{"formula": "Au on Si's site near the interface of SiO2 on Si0.75Ge0.25(001) strained to Si", "case": "d_int = 3.6 Å (in Si0.75Ge0.25, from interface #1)", "xc": "HISS", "remark": "one site in one model; one charge is only metastable", "thermodynamic charge-state transition energy (+1/0) from the valence band top of Si0.75Ge0.25 [eV]": -0.05, "thermodynamic charge-state transition energy (-1/-2) from the valence band top of Si0.75Ge0.25 [eV]": 1.51}